Relaxed structures from a DFT study of Zr on Ga's site next to a vacancy of O in Ga2O3 (C2/m)

They can include metastable forms and reference structures, such as a clean host or a free molecule. Learned potentials proposed many of the starting structures, and made any amorphous part.

A periodic cell (Ga67O101Zr, net moment 1 μB), relaxed in HSE06:
169
Lattice="-3.3507 -4.5598 -11.2842 -1.3888 -12.1593 5.641 -10.8679 6.0797 -5.6454" pbc="T T T"
Ga -13.524 -1.52 -15.258
Ga -13.53 1.518 -15.262
O -13.066 -4.56 -13.487
O -13.075 -1.522 -13.487
O -13.083 1.508 -13.492
Ga -10.182 -3.035 -12.94
Ga -10.179 0.023 -12.941
O -9.187 -4.558 -12.66
O -9.192 -1.515 -12.658
Ga -13.405 -6.078 -12.325
Ga -13.409 -3.041 -12.328
Ga -13.414 -0.002 -12.331
O -5.387 -4.566 -11.655
O -11.513 -6.086 -11.635
O -11.525 -3.038 -11.647
O -11.525 -0.002 -11.649
O -13.574 -7.599 -10.92
O -7.434 -6.08 -10.943
O -13.573 -4.564 -10.922
O -7.44 -3.045 -10.926
O -13.577 -1.52 -10.926
Ga -11.678 1.526 -10.26
Ga -11.69 -10.63 -10.202
Ga -11.695 -7.597 -10.204
Ga -5.549 -6.083 -10.24
Ga -11.694 -4.565 -10.213
Ga -5.553 -3.041 -10.241
Ga -11.687 -1.517 -10.242
O -3.642 -6.084 -9.921
O -9.774 -4.539 -9.933
O -9.774 -1.515 -9.916
O -9.773 1.508 -9.905
O -9.758 -7.6 -9.785
Ga -8.776 -9.156 -9.673
Ga -8.778 -6.044 -9.674
Ga -8.782 -3.026 -9.629
Ga -8.781 -0.004 -9.62
O -12.026 -12.165 -9.075
O -12.007 -9.117 -9.056
O -5.903 -7.602 -9.08
O -12.008 -6.078 -9.059
O -5.89 -4.562 -9.086
O -12.031 -3.033 -9.082
O -5.888 -1.524 -9.076
O -12.026 0.007 -9.087
O -11.978 3.054 -9.091
O -8.313 -12.197 -7.858
O -8.305 -9.189 -7.895
O -8.304 -6.01 -7.896
O -8.311 -3.003 -7.858
O -8.323 0.014 -7.846
Ga -5.445 -10.644 -7.308
Ga -11.441 -8.958 -7.269
Ga -5.453 -7.603 -7.296
Ga -11.44 -6.24 -7.272
Ga -5.44 -4.557 -7.307
Ga -11.567 -3.063 -7.308
Ga -5.427 -1.52 -7.3
Ga -11.565 -0.005 -7.315
Ga -11.558 3.04 -7.309
O -4.452 -12.161 -7.018
O -10.567 -10.636 -7.017
O -4.46 -9.122 -7.013
O -4.464 -6.084 -7.012
O -10.566 -4.562 -7.02
O -4.447 -3.044 -7.01
O -10.581 -1.526 -7.021
O -10.578 1.517 -7.011
O -10.565 4.561 -7.03
Ga -8.67 -13.705 -6.693
Ga -8.677 -10.71 -6.695
Zr -8.925 -7.599 -6.714
Ga -8.677 -4.489 -6.694
Ga -2.515 -3.042 -6.7
Ga -8.67 -1.497 -6.689
Ga -8.668 1.523 -6.674
O -6.778 -13.688 -6.008
O -6.794 -10.644 -6.012
O -12.894 -9.121 -6.015
O -6.803 -7.6 -5.999
O -12.892 -6.078 -6.017
O -6.792 -4.554 -6.011
O -6.775 -1.513 -6.003
O -6.778 1.521 -6.001
O -8.827 -12.179 -5.277
O -2.701 -4.558 -5.282
O -8.827 -3.018 -5.277
O -2.696 -1.521 -5.287
O -8.831 0.005 -5.276
O -8.832 3.04 -5.269
O -8.836 -9.167 -5.224
O -8.834 -6.028 -5.225
Ga -6.941 -12.166 -4.592
Ga -6.934 -9.125 -4.584
Ga -13.057 -7.599 -4.64
Ga -6.931 -6.07 -4.584
Ga -6.938 -3.03 -4.595
Ga -6.938 0.003 -4.592
Ga -6.941 3.04 -4.587
O -11.082 -7.595 -4.409
O -5.034 -15.203 -4.276
O -5.033 -12.159 -4.28
O -5.03 -9.12 -4.276
O -5.028 -6.078 -4.274
O -11.158 -4.539 -4.263
O -5.031 -3.039 -4.267
O -11.159 -1.513 -4.273
O -5.029 -0.004 -4.271
O -11.16 1.521 -4.27
Ga -4.052 -13.681 -3.983
Ga -4.046 -10.642 -3.981
Ga -4.044 -7.6 -3.982
Ga -4.04 -4.558 -3.99
Ga -10.168 -3.025 -3.975
Ga -4.035 -1.521 -3.997
Ga -10.172 0.004 -3.976
Ga -10.191 -9.143 -3.94
Ga -10.188 -6.048 -3.938
O -7.271 -10.645 -3.432
O -7.28 -7.596 -3.433
O -7.27 -4.547 -3.431
O -7.281 -1.518 -3.432
O -7.284 1.518 -3.434
O -3.598 -13.681 -2.214
O -3.599 -10.632 -2.209
O -9.723 -9.111 -2.185
O -3.589 -7.6 -2.209
O -9.717 -6.076 -2.182
O -3.584 -4.558 -2.216
O -9.708 -3.036 -2.201
O -3.581 -1.525 -2.22
O -3.578 1.506 -2.213
Ga -6.818 -10.643 -1.654
Ga -6.831 -7.595 -1.653
Ga -6.829 -4.553 -1.653
Ga -6.831 -1.516 -1.657
O -5.829 -12.16 -1.369
O -5.841 -9.115 -1.37
O -5.837 -6.074 -1.376
O -11.963 -4.558 -1.373
O -5.843 -3.034 -1.329
Ga -3.901 -12.159 -1.06
Ga -3.921 -6.082 -1.06
Ga -3.917 -3.041 -1.066
Ga -3.921 -0.007 -1.063
Ga -3.928 -9.12 -1.049
Ga -10.052 -7.594 -1.016
Ga -10.053 -4.548 -1.028
O -2.041 -9.116 -0.366
O -8.17 -7.599 -0.355
O -2.039 -6.079 -0.369
O -2.036 -3.04 -0.368
O -8.161 -4.549 -0.347
O -4.084 -4.56 0.342
O -4.086 -10.641 0.36
O -4.09 -7.599 0.357
O -10.219 -6.075 0.375
Ga -2.195 -10.646 1.025
Ga -2.202 -7.605 1.041
Ga -2.197 -4.563 1.043
O -6.419 -9.132 1.369
O -6.42 -6.103 1.353
Ga -5.426 -10.648 1.653
Ga -5.428 -7.618 1.654
O -2.497 -12.173 2.194
O -2.542 -9.126 2.198
O -2.543 -6.082 2.198
Ga -2.081 -12.159 3.977
Ga -2.089 -9.122 3.973

A periodic cell (Ga67O101Zr, charge +1), relaxed in HSE06:
169
Lattice="-3.3507 -4.5598 -11.2842 -1.3888 -12.1593 5.641 -10.8679 6.0797 -5.6454" pbc="T T T"
Ga -13.528 1.522 -15.264
O -13.048 -4.566 -13.49
O -13.077 -1.517 -13.489
O -13.058 1.525 -13.498
Ga -10.168 -3.006 -12.941
Ga -10.164 0.078 -12.943
O -9.187 -4.542 -12.662
O -9.19 -1.474 -12.659
Ga -13.407 -6.079 -12.333
Ga -13.374 -3.046 -12.332
Ga -13.373 0.013 -12.334
O -5.39 -4.564 -11.653
O -11.511 -6.086 -11.643
O -11.511 -3.03 -11.645
O -11.504 0.017 -11.648
O -7.431 -6.082 -10.952
O -13.583 -7.6 -10.93
O -13.561 -4.569 -10.923
O -7.441 -3.041 -10.929
O -13.56 -1.518 -10.926
Ga -5.547 -6.081 -10.251
Ga -11.696 -10.63 -10.222
Ga -11.703 -7.597 -10.245
Ga -11.692 -4.567 -10.223
Ga -5.558 -3.049 -10.24
Ga -11.678 -1.523 -10.231
Ga -11.671 1.525 -10.249
O -3.644 -6.082 -9.912
O -9.778 -4.536 -9.938
O -9.768 -1.516 -9.914
O -9.763 1.516 -9.914
O -9.768 -7.602 -9.842
Ga -8.801 -9.156 -9.727
Ga -8.803 -6.049 -9.728
Ga -8.779 -3.028 -9.63
Ga -8.786 -0.002 -9.613
O -12.016 -12.146 -9.074
O -12.005 -9.105 -9.078
O -5.908 -7.602 -9.074
O -12.007 -6.092 -9.077
O -5.905 -4.572 -9.081
O -12.018 -3.051 -9.075
O -5.903 -1.531 -9.077
O -12.013 -0.001 -9.083
O -11.99 3.045 -9.084
O -8.335 -12.176 -7.855
O -8.366 -9.183 -7.918
O -8.369 -6.015 -7.919
O -8.335 -3.022 -7.851
O -8.326 0.006 -7.843
Ga -5.442 -10.646 -7.308
Ga -11.52 -8.905 -7.295
Ga -5.306 -7.601 -7.345
Ga -11.521 -6.291 -7.294
Ga -5.439 -4.555 -7.307
Ga -11.562 -3.116 -7.301
Ga -5.438 -1.523 -7.301
Ga -11.557 -0.031 -7.308
Ga -11.554 3.027 -7.306
O -4.456 -12.161 -7.016
O -10.58 -10.533 -7.018
O -4.419 -9.148 -7.011
O -4.42 -6.055 -7.011
O -10.586 -4.663 -7.016
O -4.451 -3.043 -7.012
O -10.585 -1.565 -7.015
O -10.576 1.502 -7.011
O -10.568 4.555 -7.029
Ga -8.671 -13.701 -6.697
Ga -8.694 -10.718 -6.673
Zr -8.593 -7.598 -6.734
Ga -8.7 -4.48 -6.671
Ga -2.524 -3.038 -6.698
Ga -8.677 -1.499 -6.688
Ga -8.667 1.523 -6.679
O -6.785 -13.676 -6.009
O -6.801 -10.614 -6.014
O -12.899 -9.105 -6.009
O -6.695 -7.598 -6.048
O -12.904 -6.089 -6.011
O -6.801 -4.584 -6.015
O -6.785 -1.526 -6.005
O -6.783 1.52 -5.999
O -8.833 -12.159 -5.276
O -2.687 -4.551 -5.284
O -8.838 -3.035 -5.275
O -2.708 -1.522 -5.287
O -8.834 0.002 -5.277
O -8.826 3.045 -5.277
O -8.831 -9.129 -5.248
O -8.833 -6.064 -5.25
Ga -6.942 -12.183 -4.589
Ga -13.079 -7.6 -4.616
Ga -6.941 -3.013 -4.596
Ga -6.947 0.015 -4.588
Ga -6.939 3.049 -4.586
Ga -6.905 -9.168 -4.538
Ga -6.903 -6.029 -4.543
O -11.117 -7.594 -4.379
O -5.042 -15.203 -4.274
O -5.037 -12.159 -4.28
O -5.014 -9.126 -4.279
O -5.012 -6.073 -4.277
O -11.159 -4.545 -4.273
O -5.036 -3.044 -4.273
O -11.164 -1.509 -4.268
O -5.039 0 -4.274
O -11.16 1.527 -4.263
Ga -4.054 -13.683 -3.985
Ga -4.031 -10.651 -3.981
Ga -10.194 -9.126 -3.951
Ga -4.028 -7.601 -3.986
Ga -10.197 -6.06 -3.951
Ga -4.023 -4.55 -3.994
Ga -10.181 -3.025 -3.97
Ga -4.049 -1.519 -4
Ga -10.172 0.007 -3.975
Ga -10.162 3.043 -3.983
O -7.253 -7.596 -3.464
O -7.281 -10.662 -3.422
O -7.281 -4.531 -3.428
O -7.286 -1.51 -3.437
O -7.285 1.533 -3.43
O -3.59 -13.68 -2.216
O -3.593 -10.64 -2.208
O -9.714 -9.113 -2.197
O -3.585 -7.604 -2.212
O -9.711 -6.079 -2.198
O -3.576 -4.558 -2.22
O -9.712 -3.038 -2.203
O -3.581 -1.52 -2.227
O -3.583 1.516 -2.217
Ga -6.828 -7.592 -1.66
Ga -6.825 -4.541 -1.651
Ga -6.829 -1.501 -1.666
Ga -6.821 -10.647 -1.64
O -5.836 -12.167 -1.372
O -5.842 -9.115 -1.388
O -5.837 -6.068 -1.394
O -11.969 -4.562 -1.378
O -5.838 -3.023 -1.345
Ga -3.915 -12.162 -1.055
Ga -3.925 -9.124 -1.052
Ga -3.916 -6.085 -1.07
Ga -3.911 -3.038 -1.08
Ga -3.921 -0.001 -1.073
Ga -10.053 -7.595 -1.03
Ga -10.061 -4.553 -1.041
O -2.037 -9.132 -0.364
O -8.169 -7.597 -0.367
O -2.035 -6.084 -0.367
O -8.165 -4.551 -0.359
O -2.034 -3.041 -0.365
O -4.081 -4.56 0.331
O -4.092 -10.643 0.355
O -4.089 -7.6 0.352
O -10.222 -6.074 0.364
Ga -2.203 -10.643 1.032
Ga -2.204 -7.602 1.042
Ga -2.194 -4.566 1.032
O -6.427 -6.108 1.339
O -6.418 -9.128 1.361
Ga -5.431 -10.647 1.649
Ga -5.427 -7.618 1.648
O -2.517 -12.166 2.198
O -2.548 -9.121 2.199
O -2.554 -6.073 2.202
Ga -2.083 -12.165 3.977
Ga -2.091 -9.123 3.973

A periodic cell (Ga67O101Zr, charge +2, net moment 1 μB), relaxed in HSE06:
169
Lattice="-3.3507 -4.5598 -11.2842 -1.3888 -12.1593 5.641 -10.8679 6.0797 -5.6454" pbc="T T T"
Ga -13.519 1.513 -15.267
O -13.072 -4.558 -13.487
O -13.074 -1.52 -13.492
O -13.06 1.519 -13.491
Ga -10.175 -3.037 -12.938
Ga -10.162 -0.008 -12.942
O -9.183 -4.555 -12.652
O -9.175 -1.523 -12.656
Ga -13.415 -6.075 -12.333
Ga -13.402 -3.037 -12.337
Ga -13.394 -0.003 -12.336
O -5.382 -4.568 -11.651
O -11.51 0.003 -11.651
O -11.511 -6.082 -11.64
O -11.52 -3.033 -11.645
O -7.427 -6.079 -10.954
O -13.576 -7.597 -10.925
O -13.574 -4.552 -10.932
O -7.435 -3.049 -10.93
O -13.577 -1.518 -10.924
Ga -11.684 -10.65 -10.252
Ga -5.539 -6.082 -10.264
Ga -11.687 -4.539 -10.259
Ga -11.689 -7.592 -10.248
Ga -5.55 -3.07 -10.235
Ga -11.684 -1.516 -10.233
Ga -11.683 1.515 -10.237
O -3.639 -6.086 -9.917
O -9.775 -4.538 -9.913
O -9.768 -1.508 -9.917
O -9.751 1.531 -9.936
O -9.752 -7.6 -9.812
Ga -8.771 -9.154 -9.704
Ga -8.776 -6.043 -9.709
Ga -8.776 -3.02 -9.636
Ga -8.781 0.006 -9.617
O -12.012 -12.152 -9.076
O -12.042 -9.128 -9.107
O -5.915 -7.609 -9.123
O -12.046 -6.064 -9.11
O -5.905 -4.583 -9.08
O -12.018 -3.037 -9.076
O -5.906 -1.558 -9.074
O -12.013 0.005 -9.082
O -12 3.04 -9.087
O -8.314 -12.201 -7.864
O -8.3 -9.201 -7.891
O -8.305 -5.999 -7.892
O -8.317 -2.998 -7.857
O -8.318 0.023 -7.847
Ga -5.419 -7.604 -7.364
Ga -5.447 -10.639 -7.311
Ga -11.685 -9.186 -7.337
Ga -11.684 -6.012 -7.34
Ga -5.453 -4.579 -7.306
Ga -11.554 -3.029 -7.305
Ga -5.453 -1.543 -7.301
Ga -11.553 0.008 -7.309
Ga -11.553 3.044 -7.311
O -10.721 -7.599 -7.071
O -4.463 -12.153 -7.008
O -10.565 -10.62 -7.022
O -4.461 -9.118 -7.011
O -4.456 -6.091 -7.013
O -10.57 -4.577 -7.02
O -4.47 -3.062 -7.004
O -10.569 -1.513 -7.014
O -10.564 1.528 -7.024
O -10.56 4.564 -7.041
Zr -8.784 -7.599 -6.781
Ga -8.657 -13.723 -6.697
Ga -8.655 -10.746 -6.691
Ga -8.662 -4.455 -6.691
Ga -2.566 -3.047 -6.683
Ga -8.667 -1.476 -6.69
Ga -8.663 1.533 -6.679
O -6.776 -13.688 -6.005
O -6.793 -10.624 -5.99
O -12.932 -9.132 -5.997
O -12.933 -6.073 -5.999
O -6.8 -4.583 -5.988
O -6.789 -1.518 -5.998
O -6.786 1.521 -5.979
O -8.824 -12.164 -5.281
O -2.707 -4.569 -5.285
O -8.833 -3.038 -5.276
O -2.708 -1.529 -5.278
O -8.833 0.007 -5.277
O -8.824 3.049 -5.281
O -8.761 -9.088 -5.236
O -8.767 -6.113 -5.234
Ga -6.936 -12.229 -4.586
Ga -13.081 -7.601 -4.592
Ga -6.948 -2.977 -4.588
Ga -6.954 0.024 -4.576
Ga -6.943 3.043 -4.581
Ga -6.94 -9.271 -4.447
Ga -6.947 -5.938 -4.447
O -5.032 -15.21 -4.269
O -5.037 -12.171 -4.263
O -5.05 -9.139 -4.303
O -11.129 -7.596 -4.333
O -5.058 -6.077 -4.308
O -11.148 -4.561 -4.293
O -5.048 -3.04 -4.266
O -11.163 -1.518 -4.275
O -5.042 0.002 -4.269
O -11.16 1.52 -4.275
Ga -4.044 -13.692 -3.976
Ga -4.034 -10.658 -3.986
Ga -4.064 -7.606 -4.004
Ga -4.045 -4.556 -4.002
Ga -10.18 -3.033 -3.971
Ga -4.055 -1.517 -3.991
Ga -10.175 0 -3.978
Ga -10.166 3.036 -3.985
Ga -10.181 -9.118 -3.949
Ga -10.188 -6.071 -3.946
O -7.209 -7.604 -3.513
O -7.311 -10.733 -3.376
O -7.312 -4.472 -3.378
O -7.297 -1.494 -3.425
O -7.296 1.534 -3.422
O -3.581 -13.69 -2.2
O -3.587 -10.654 -2.211
O -9.678 -9.105 -2.202
O -3.611 -7.61 -2.231
O -9.68 -6.074 -2.2
O -3.595 -4.569 -2.231
O -9.721 -3.035 -2.201
O -3.575 -1.524 -2.226
O -3.567 1.502 -2.217
Ga -6.824 -7.604 -1.672
Ga -6.827 -1.506 -1.658
Ga -6.824 -10.672 -1.601
Ga -6.814 -4.53 -1.611
O -5.844 -12.192 -1.358
O -5.847 -9.132 -1.415
O -5.846 -6.075 -1.413
O -11.961 -4.559 -1.385
O -5.83 -3.017 -1.325
Ga -3.924 -9.128 -1.058
Ga -3.919 -6.092 -1.077
Ga -3.905 -3.043 -1.083
Ga -3.917 -0.01 -1.069
Ga -3.948 -12.171 -1.04
Ga -10.051 -7.592 -1.032
Ga -10.059 -4.549 -1.039
O -2.037 -9.126 -0.373
O -8.157 -7.595 -0.374
O -2.038 -6.084 -0.378
O -2.034 -3.046 -0.383
O -8.16 -4.544 -0.34
O -4.091 -7.604 0.339
O -4.083 -4.571 0.321
O -4.1 -10.638 0.353
O -10.217 -6.082 0.354
Ga -2.212 -10.634 1.048
Ga -2.204 -7.602 1.04
Ga -2.191 -4.577 1.015
O -6.42 -9.128 1.356
O -6.418 -6.098 1.355
Ga -5.424 -7.62 1.642
Ga -5.433 -10.646 1.657
O -2.523 -12.161 2.199
O -2.541 -9.12 2.2
O -2.554 -6.079 2.196
Ga -2.081 -12.158 3.978
Ga -2.084 -9.12 3.976

A periodic cell (Ga67O101Zr, charge +3), relaxed in HSE06:
169
Lattice="-3.3507 -4.5598 -11.2842 -1.3888 -12.1593 5.641 -10.8679 6.0797 -5.6454" pbc="T T T"
Ga -13.508 1.51 -15.271
O -13.054 -4.557 -13.477
O -13.052 -1.513 -13.492
O -13.056 1.52 -13.497
Ga -10.157 -3.097 -12.893
Ga -10.173 -0.044 -12.929
O -9.189 -1.566 -12.631
O -9.21 -4.69 -12.494
Ga -13.488 -6.037 -12.33
Ga -13.414 -3.013 -12.345
Ga -13.402 0.005 -12.338
O -5.36 -4.568 -11.667
O -11.448 -6.056 -11.612
O -11.523 -3.048 -11.624
O -11.513 -0.003 -11.638
O -7.379 -6.086 -11.068
O -13.661 -7.576 -10.912
O -13.581 -4.581 -10.911
O -7.458 -3.084 -10.925
O -13.566 -1.522 -10.932
Ga -9.096 -5.965 -10.602
Ga -11.634 -10.733 -10.252
Ga -5.535 -6.094 -10.241
Ga -11.747 -4.439 -10.198
Ga -5.584 -3.072 -10.248
Ga -11.678 -1.477 -10.229
Ga -11.694 1.527 -10.219
Zr -11.742 -7.62 -10.108
O -9.68 -7.521 -9.854
O -3.634 -6.083 -9.917
O -9.765 -1.535 -9.881
O -9.783 1.514 -9.901
O -9.824 -4.543 -9.801
Ga -8.682 -9.082 -9.6
Ga -8.754 -3.044 -9.586
Ga -8.79 -0.003 -9.621
O -11.992 -12.194 -9.068
O -5.939 -7.592 -9.093
O -5.952 -4.599 -9.09
O -5.911 -1.552 -9.083
O -12.034 0.019 -9.067
O -12.004 3.055 -9.071
O -12.01 -9.241 -8.986
O -12.062 -5.973 -8.992
O -12.062 -2.975 -9.048
O -8.32 -12.197 -7.857
O -8.305 0.027 -7.852
O -8.351 -9.115 -7.801
O -8.336 -3.04 -7.8
Ga -5.466 -13.677 -7.302
Ga -5.473 -10.619 -7.313
Ga -5.435 -7.597 -7.329
Ga -5.43 -4.561 -7.335
Ga -11.573 -3.001 -7.287
Ga -5.447 -1.53 -7.314
Ga -11.565 0.019 -7.296
Ga -11.529 3.053 -7.301
Ga -11.529 -9.178 -7.199
Ga -11.548 -6.041 -7.219
O -10.543 -7.591 -7.108
O -4.494 -12.143 -7.019
O -10.551 -10.69 -6.978
O -4.461 -9.114 -7.015
O -4.452 -6.079 -7.024
O -10.537 -4.534 -7.036
O -4.454 -3.047 -7.02
O -10.571 -1.499 -6.993
O -10.562 1.528 -7.008
O -10.534 4.569 -7.023
Ga -8.676 -13.712 -6.685
Ga -8.65 -10.716 -6.696
Ga -2.531 -3.043 -6.706
Ga -8.668 -1.451 -6.699
Ga -8.663 1.533 -6.671
Ga -8.737 -7.781 -6.485
Ga -8.745 -4.365 -6.485
O -6.846 -7.532 -6.088
O -6.836 -4.592 -6.07
O -6.798 -13.706 -6.005
O -6.803 -10.624 -5.996
O -12.9 -9.112 -5.987
O -12.901 -6.076 -5.987
O -6.787 -1.531 -6.017
O -6.768 1.515 -5.982
O -8.879 -6.074 -5.421
O -8.836 -12.183 -5.279
O -2.693 -4.552 -5.291
O -2.688 -1.523 -5.317
O -8.832 0.021 -5.282
O -8.804 3.038 -5.256
O -8.849 -9.165 -5.204
O -8.85 -2.987 -5.204
Ga -6.982 -12.183 -4.583
Ga -13.078 -7.594 -4.583
Ga -6.91 -6.088 -4.642
Ga -6.921 -3.032 -4.623
Ga -6.934 0.018 -4.633
Ga -6.933 2.999 -4.559
Ga -6.939 -9.169 -4.542
O -5.066 -15.24 -4.276
O -5.081 -12.149 -4.279
O -5.042 -9.115 -4.291
O -11.134 -7.603 -4.326
O -5.026 -6.091 -4.305
O -11.139 -4.545 -4.285
O -5.042 -3.052 -4.284
O -5.041 -0.01 -4.256
O -11.164 1.528 -4.256
O -11.179 -1.495 -4.242
Ga -4.17 -13.689 -3.97
Ga -4.078 -10.643 -3.974
Ga -4.032 -7.606 -3.985
Ga -10.179 -6.076 -3.995
Ga -4.041 -4.573 -4.014
Ga -4.039 -1.528 -4.05
Ga -10.17 0.015 -3.977
Ga -10.163 3.041 -3.979
Ga -10.21 -9.137 -3.912
Ga -10.213 -3.006 -3.916
O -7.294 -7.59 -3.482
O -7.275 -4.562 -3.475
O -7.335 -1.514 -3.516
O -7.3 -10.665 -3.415
O -7.242 1.471 -3.388
O -3.552 -1.543 -2.291
O -3.567 -13.684 -2.239
O -3.598 -10.645 -2.211
O -9.688 -9.113 -2.176
O -3.594 -7.604 -2.211
O -9.69 -6.08 -2.234
O -3.605 -4.577 -2.236
O -9.694 -3.005 -2.156
O -3.615 1.502 -2.229
Ga -6.936 -1.545 -1.798
Ga -6.825 -7.6 -1.694
Ga -6.81 -4.564 -1.692
Ga -6.821 -10.651 -1.647
O -5.84 -12.178 -1.371
O -5.845 -9.12 -1.399
O -5.842 -6.079 -1.39
O -11.952 -4.541 -1.39
O -5.873 -2.992 -1.321
Ga -3.926 -12.162 -1.061
Ga -3.932 -9.121 -1.053
Ga -3.928 -6.092 -1.054
Ga -10.063 -4.584 -1.082
Ga -3.854 -3.058 -1.132
Ga -3.82 -0.027 -1.147
Ga -10.027 -7.598 -1.033
O -2.038 -9.125 -0.355
O -8.147 -7.593 -0.369
O -2.043 -6.073 -0.361
O -8.161 -4.563 -0.382
O -2.013 -3.04 -0.376
O -4.081 -4.537 0.327
O -4.091 -10.647 0.35
O -4.094 -7.598 0.351
O -10.187 -6.061 0.363
Ga -2.195 -4.557 1.029
Ga -2.214 -10.627 1.055
Ga -2.222 -7.586 1.054
O -6.415 -9.112 1.359
O -6.385 -6.027 1.389
Ga -5.44 -10.638 1.629
Ga -5.43 -7.587 1.651
O -2.522 -12.153 2.208
O -2.546 -9.116 2.204
O -2.593 -6.057 2.201
Ga -2.045 -12.156 3.976

A periodic cell (Ga67O101Zr, charge +2, net moment 1 μB), relaxed in HSE06:
169
Lattice="-3.3507 -4.5598 -11.2842 -1.3888 -12.1593 5.641 -10.8679 6.0797 -5.6454" pbc="T T T"
Ga -13.518 1.515 -15.273
O -13.081 -4.54 -13.497
O -13.062 -1.511 -13.495
O -13.062 1.525 -13.499
Ga -10.174 -3.042 -12.949
Ga -10.179 -0.018 -12.946
O -9.186 -1.528 -12.656
O -9.186 -4.556 -12.648
Ga -13.45 -6.04 -12.357
Ga -13.417 -3.019 -12.342
Ga -13.407 0.007 -12.342
O -11.519 -6.04 -11.671
O -5.391 -4.564 -11.656
O -11.519 0.005 -11.65
O -11.516 -3.032 -11.648
O -7.425 -6.08 -10.97
O -13.639 -7.601 -10.918
O -13.565 -4.566 -10.92
O -7.452 -3.046 -10.923
O -13.569 -1.519 -10.934
Ga -11.656 -10.722 -10.264
Ga -5.539 -6.086 -10.275
Ga -11.675 -4.475 -10.255
Zr -11.656 -7.593 -10.178
Ga -5.581 -3.056 -10.245
Ga -11.682 -1.489 -10.244
Ga -11.696 1.523 -10.231
O -3.642 -6.08 -9.918
O -9.759 -4.579 -9.884
O -9.772 -1.52 -9.905
O -9.784 1.516 -9.913
O -9.637 -7.578 -9.85
Ga -8.687 -9.151 -9.595
Ga -8.643 -6.026 -9.573
Ga -8.782 -3.036 -9.613
Ga -8.787 0.002 -9.627
O -12.012 -12.185 -9.084
O -5.943 -7.588 -9.096
O -5.951 -4.589 -9.09
O -12.02 -3.008 -9.08
O -5.905 -1.538 -9.076
O -12.036 0.011 -9.078
O -12.017 3.048 -9.08
O -12.009 -9.21 -9.024
O -12.028 -5.989 -9.015
O -8.313 -12.187 -7.861
O -8.314 0.023 -7.856
O -8.332 -9.136 -7.803
O -8.339 -3.025 -7.825
Ga -5.457 -13.674 -7.304
Ga -5.461 -10.625 -7.312
Ga -5.437 -7.594 -7.335
Ga -5.435 -4.562 -7.333
Ga -11.571 -3.013 -7.309
Ga -5.452 -1.528 -7.302
Ga -11.567 0.011 -7.307
Ga -11.56 3.044 -7.306
Ga -11.55 -9.162 -7.234
Ga -11.556 -6.043 -7.23
O -10.552 -7.592 -7.102
O -4.476 -12.146 -7.02
O -10.559 -10.668 -6.997
O -4.464 -9.11 -7.017
O -4.453 -6.078 -7.026
O -10.537 -4.539 -7.04
O -4.459 -3.047 -7.021
O -10.573 -1.506 -7.008
O -10.573 1.526 -7.018
O -10.571 4.567 -7.029
Ga -8.668 -13.705 -6.696
Ga -8.654 -10.708 -6.687
Ga -2.544 -3.039 -6.698
Ga -8.667 -1.462 -6.697
Ga -8.668 1.531 -6.681
Ga -8.723 -7.751 -6.53
Ga -8.714 -4.399 -6.54
O -6.83 -7.551 -6.076
O -6.827 -4.599 -6.071
O -6.787 -13.686 -6.002
O -6.791 -10.629 -5.996
O -12.907 -9.111 -5.998
O -12.908 -6.08 -5.995
O -6.791 -1.53 -6
O -6.78 1.515 -5.998
O -8.873 -6.083 -5.406
O -8.832 -12.169 -5.282
O -2.701 -4.553 -5.289
O -2.703 -1.523 -5.295
O -8.834 0.009 -5.283
O -8.826 3.047 -5.281
O -8.847 -9.149 -5.228
O -8.842 -3.004 -5.225
Ga -6.914 -6.087 -4.651
Ga -6.963 -12.177 -4.585
Ga -6.935 -9.161 -4.559
Ga -13.086 -7.597 -4.589
Ga -6.935 -3.009 -4.575
Ga -6.944 0.007 -4.594
Ga -6.939 3.012 -4.596
O -5.063 -15.227 -4.273
O -5.059 -12.147 -4.275
O -5.035 -9.117 -4.287
O -11.147 -7.602 -4.328
O -5.027 -6.084 -4.298
O -11.15 -4.555 -4.299
O -5.04 -3.049 -4.285
O -11.175 -1.502 -4.262
O -5.036 -0.005 -4.276
O -11.168 1.534 -4.272
Ga -4.133 -13.687 -3.975
Ga -4.051 -10.64 -3.983
Ga -4.037 -7.602 -3.989
Ga -10.181 -6.08 -4.002
Ga -4.04 -4.564 -3.995
Ga -4.047 -1.524 -4.001
Ga -10.18 0.016 -3.99
Ga -10.165 3.045 -3.985
Ga -10.208 -9.132 -3.938
Ga -10.211 -3.019 -3.944
O -7.292 -7.593 -3.483
O -7.296 -4.575 -3.49
O -7.298 -10.657 -3.424
O -7.291 -1.51 -3.434
O -7.294 1.511 -3.433
O -3.577 -13.683 -2.225
O -3.592 -10.646 -2.211
O -9.705 -9.112 -2.194
O -3.585 -7.607 -2.216
O -9.712 -6.085 -2.235
O -3.601 -4.565 -2.219
O -9.727 -3.029 -2.18
O -3.597 -1.533 -2.228
O -3.579 1.508 -2.215
Ga -6.827 -10.651 -1.651
Ga -6.83 -7.608 -1.697
Ga -6.818 -4.583 -1.718
Ga -6.807 -1.508 -1.676
O -5.844 -12.174 -1.376
O -5.844 -9.124 -1.398
O -5.841 -6.093 -1.398
O -11.978 -4.556 -1.39
O -5.866 -3.053 -1.363
Ga -3.937 -12.162 -1.055
Ga -3.931 -9.124 -1.056
Ga -3.924 -6.091 -1.064
Ga -10.086 -4.582 -1.079
Ga -3.931 -3.048 -1.069
Ga -3.922 -0.01 -1.07
Ga -10.057 -7.6 -1.048
O -2.035 -9.128 -0.369
O -8.16 -7.602 -0.379
O -2.039 -6.082 -0.367
O -8.162 -4.588 -0.404
O -2.037 -3.043 -0.373
O -4.092 -7.606 0.348
O -4.078 -4.569 0.34
O -4.093 -10.644 0.353
O -10.204 -6.068 0.354
Ga -2.216 -7.589 1.044
Ga -2.197 -4.557 1.025
Ga -2.217 -10.629 1.05
O -6.42 -9.128 1.36
O -6.4 -6.067 1.379
Ga -5.429 -7.613 1.649
Ga -5.432 -10.647 1.653
O -2.539 -12.157 2.199
O -2.539 -9.114 2.199
O -2.576 -6.063 2.199
Ga -2.094 -12.159 3.974
